Computed values

Cd1 P1 Rb1 (P6$_{3}$/mmc), element: Rb; PBEsol, harmonic; root-mean-square displacement of Rb along one axis at 298 K by PBEsol 0.149 Å